Calculated properties

| formula | system | method | distance from the Fe solute to the nearest Mo atom [Å] | Bader charge of the Fe solute [e] | Hirshfeld magnetic moment of the Fe solute [μB] | Fe solute Voronoi volume [Å³] |
|---|---|---|---|---|---|---|
| Fe at the Σ9 (114)[1-10] symmetric tilt grain boundary in bcc Mo | most stable site, one solute atom per 0.84 nm² | r²SCAN | 2.47 | -0.42 | 2.18 | 14.0 |